First-principles data

At the rSCAN level, TiNi2Pt intermetallic (P4/mmm, tetragonal) ((001) in-plane biaxial strain of +3%) (remark: doubtful: the average over energy may be far from the value at the Fermi level itself, and can even change the other way) shows a density of states within about 0.2 eV of the Fermi energy of 0.562 states/eV per atom.